Calculated properties

- InSb$_{5}$ (P$\bar{3}$m1): r²SCAN+rVV10 density 7.00 g/cm³, energy above competing phases 83 meV/atom, cohesive energy 2.75 eV/atom, states at Fermi level 0.50 per eV per atom
- CuP$_{5}$Sn$_{3}$Zn (C2): r²SCAN+rVV10 density 4.75 g/cm³, energy above competing phases 4 meV/atom, cohesive energy 3.57 eV/atom
- CoPS$_{4}$ (C2/m): r²SCAN+rVV10 density 3.25 g/cm³, energy above competing phases -3 meV/atom, cohesive energy 3.84 eV/atom
- MnO$_{2}$Zn (P3m1): r²SCAN+U density 5.04 g/cm³, energy above competing phases 17 meV/atom
- AgCl$_{3}$Mg (Cmcm): DFT-r2SCAN density 3.81 g/cm³, energy above competing phases 39 meV/atom, cohesive energy 3.21 eV/atom
- AsCuLi$_{2}$ (Cmcm): r²SCAN+rVV10 density 4.07 g/cm³, energy above competing phases 24 meV/atom, cohesive energy 3.16 eV/atom, states at Fermi level 0.01 per eV per atom
- Mg8Mo5Pd7 (P4/mmm): DFT-PBEsol density 7.58 g/cm³, states at Fermi level 0.52 per eV per atom
- AlKSiTe$_{4}$ (P4/nbm): r²SCAN+rVV10 density 4.10 g/cm³, energy above competing phases -3 meV/atom, cohesive energy 3.37 eV/atom